{"compound": "nitrogen incorporated in place of oxygen in a low-density amorphous InGaZnO4 network (mass density 5.24 g/cm³)", "system": "O site originally coordinated by two Zn at 1.99 and 2.00 Å and two In at 2.05 and 2.16 Å", "method": "HSE06 (relaxed in HSE06)", "remark": "a learned potential made the glass; not checked against measurements, and a related check on crystals missed; one site in one model", "transition level ε(+/0) measured down from the CBM [eV]": 0.87, "transition level ε(0/−) measured down from the CBM [eV]": 1.07, "transition level ε(+/−) measured from the VBM [eV]": 1.52, "transition level ε(+/0) measured from the VBM [eV]": 1.62, "transition level ε(0/−) measured from the VBM [eV]": 1.41}